Relaxed structures from a DFT study of these cases:
- bulk polar (Pca21) HfO2; stress-free
- bulk tetragonal WSi2; stress-free
- a shorted capacitor of polar (Pca21) HfO2 (001) between Si-ended WSi2(001) electrodes; 8 cation planes thick, tetragonal WSi2 strained to fit the film, abrupt single-domain model

They can include metastable forms, forms that only their symmetry keeps from distorting, and reference structures, such as a clean host or a free molecule. Many lattices were held, and may come from another functional. Learned potentials proposed many of the starting structures, and made any amorphous part.

A periodic stack of film and electrode (32 Hf, 64 O, 30 Si and 15 W atoms), relaxed in r2SCAN+rVV10 with its third lattice vector free:
141
Lattice="5.2214 5.0118 0 -5.2214 5.0118 0 0.9151 -2.5559 32.8096" pbc="T T T"
Hf 5.074 4.885 0.028
O 0.768 1.597 0.597
O -1.857 5.921 0.649
O 0.757 6.595 0.706
O 3.432 5.998 0.783
O 1.408 3.99 1.005
O -1.237 3.59 1.247
O -3.838 3.975 1.238
O -1.19 8.53 1.2
Hf 0.156 2.539 2.42
Hf 2.789 4.919 2.45
Hf -2.428 4.882 2.514
Hf 0.202 7.578 2.499
O 1.93 1.605 3.122
O -0.668 0.862 3.179
O -0.689 5.889 3.174
O 1.933 6.591 3.202
O 1.211 3.934 3.639
O -1.376 3.514 3.745
O 3.839 3.548 3.715
O -3.975 3.939 3.752
Hf -2.771 2.567 5.02
Hf 2.443 2.559 4.962
Hf -0.156 4.888 4.979
Hf 5.051 4.892 5.009
O -1.925 5.862 5.648
O 0.694 1.595 5.663
O 3.307 5.869 5.681
O 0.687 6.602 5.678
O 3.994 3.51 6.244
O 1.394 3.939 6.21
O -1.217 3.532 6.254
O -3.837 3.939 6.261
Hf 0.184 2.566 7.508
Hf -2.424 4.898 7.507
Hf 2.788 4.889 7.506
Hf 0.184 7.577 7.514
O -0.666 0.844 8.168
O 1.946 1.605 8.169
O -0.673 5.867 8.179
O 1.952 6.613 8.173
O -1.365 3.524 8.767
O 3.852 3.524 8.77
O -3.968 3.942 8.77
O 1.236 3.95 8.754
Hf -0.155 -0.131 10.015
Hf -2.775 2.581 10.029
Hf 2.438 2.561 10.022
Hf -0.183 4.907 10.031
O 0.645 1.623 10.637
O 0.68 6.64 10.638
O -1.95 5.86 10.682
O 3.314 5.865 10.708
O -1.262 3.533 11.282
O 4.001 3.516 11.288
O -3.836 3.959 11.304
O 1.375 3.95 11.281
Hf 0.132 2.558 12.485
Hf 2.82 4.877 12.512
Hf 0.207 7.545 12.522
Hf -2.413 4.89 12.607
O 1.911 1.655 13.079
O -0.59 5.775 13.052
O 2.014 6.626 13.083
O -0.623 0.824 13.287
O -1.322 3.438 13.819
O 3.877 3.471 13.797
O -3.963 3.917 13.838
O 1.233 3.933 13.813
Hf 2.372 2.562 14.911
Hf -2.786 2.442 15.002
Hf -0.223 -0.253 15.108
Hf -0.223 4.847 15.097
O -2.103 5.673 15.131
O 0.639 6.613 15.415
O 3.274 5.706 15.659
O 0.947 1.337 16.087
O 3.864 3.276 16.295
O 1.215 3.777 16.346
O -1.458 3.392 16.369
O -3.973 3.754 16.394
Hf -2.705 5.171 17.121
O -0.718 5.569 17.267
Hf 0.126 7.323 17.485
Hf -0.104 2.503 17.579
Hf 2.718 4.476 17.621
O -0.564 0.403 17.917
O 1.94 6.371 17.973
Si -2.442 4.21 19.531
Si -0.27 0.356 19.61
Si 3.674 2.596 19.585
Si 1.003 3.616 19.669
Si 2.088 6.639 19.658
W -0.936 2.444 20.7
W 0.596 -1.574 20.807
W 1.898 1.389 20.969
W 2.913 4.551 21.001
W -0.204 5.516 21.07
O -2.751 2.902 21.743
Si -0.221 0.475 22.243
Si 3.893 2.461 22.244
Si 0.855 3.499 22.246
Si -2.23 4.554 22.29
Si 1.771 6.39 22.374
Si 0.705 -1.527 23.633
Si 1.863 1.465 23.574
Si 2.952 4.481 23.601
Si -0.225 5.463 23.599
Si -1.11 2.455 23.664
W -2.312 4.456 24.841
W -0.198 0.459 24.902
W 3.945 2.46 24.905
W 0.872 3.476 24.899
W 1.872 6.496 24.859
Si 0.841 -1.542 26.199
Si 1.887 1.465 26.199
Si -1.253 2.484 26.184
Si 2.93 4.462 26.209
Si -0.219 5.463 26.203
Si -0.235 0.461 27.48
Si 3.981 2.467 27.538
Si 0.87 3.485 27.527
Si -2.297 4.481 27.526
Si 1.863 6.429 27.459
W -1.266 2.476 28.676
W -0.199 5.452 28.726
W 0.785 -1.547 28.802
W 1.945 1.478 28.773
W 2.933 4.479 28.781
Si 1.938 6.548 29.939
Si -0.062 0.568 29.995
Si 0.688 3.34 30.143
Si 3.893 2.462 30.247
Si -2.438 4.36 30.172
O 3.282 3.845 31.058
O -0.228 0.824 31.639
O 4.415 1.542 31.6
O 2.053 6.312 31.585
Hf 3.415 0.008 32.752
Hf 0.709 2.418 32.784
Hf 3.39 5.026 32.75
